{"formula": "tetragonal TiNi2Pt10Zn3", "sg": "P4/mmm", "case": "(101) surface", "xc": "r²SCAN", "remark": "on the TiNiPt5Zn side of (101), with the saddle 0.65 eV below the gas", "dissociative adsorption barrier of gas-phase H2O (r2SCAN) [eV]": 0.00}